Simulation summary

When SrCd5Bi4 in P-3m1 (-1% uniaxial strain along [11-20]) is calculated with vdW-DF, the density of states N(E) averaged over approximately EF ± 0.2 eV is 0.264 states/eV per atom.

We ran TM on FePdNi2N in P4/mmm, #123 and found that its density of states N(E) averaged over approximately EF ± 0.2 eV is 0.745 states/eV per atom, its spin polarisation near the Fermi level is -49.71 % and its largest on-site spin moment is 2.839 μB.

We ran DFT-r2SCAN on Mg4Pt2PdAg in R-3m and found that its density of states N(E) averaged over approximately EF ± 0.2 eV is 0.313 states/eV per atom, its shear modulus (VRH average) is 31.49 GPa, its polycrystalline Young's modulus (Hill) is 86.11 GPa, its stiffness matrix element C11 is 179.3 GPa, its stiffness matrix element C12 is 82.46 GPa and its stiffness matrix element C13 is 63.09 GPa.

We ran DFT-r2SCAN on NdIr2Cd in Pmma, #51 (at the lattice parameters of NdCo2Cd) and found that its density of states N(E) averaged over approximately EF ± 0.2 eV is 0.635 states/eV per atom.